low-density non-crystalline InGaZnO4 (mass density 4.75 g/cm³), O atom (bonded to 1 In, 1 Ga and 1 Zn; 3.83 Å from the defect) at interstitial H (charge +1; as a hydroxyl; nearest metals Ga at 2.4 Å, Zn at 2.6 Å, Ga at 3.2 Å, In at 3.2 Å and Ga at 3.4 Å)
functional: LAK on r2SCAN geometries
remark: such values missed their lab check; a learned potential made the glass; includes a lasting rearrangement of the glass
NQCC C_Q for ¹⁷O: 4.68 MHz